First-principles data

formula, case, theory, remark, ¹⁷O quadrupolar coupling constant C_Q [MHz]
amorphous InGaZnO4 of low density (5.24 g/cm³), "O atom (bonded to 1 Ga and 3 Zn; 2.61 Å from the defect) at an O vacancy holding one H (charge -1; as H on metal; the missing O was bonded to 1 Ga and 2 Zn; nearest metals Zn at 1.6 Å, Ga at 1.7 Å, Zn at 2.1 Å, Zn at 2.8 Å and Zn at 3.7 Å)", LAK on r²SCAN geometries, "such values missed their lab check; a learned potential made the glass; it may ionize in a larger cell; metals trap two of the electrons, and in HSE06 such forms are almost never as stable as charge +1", 3.30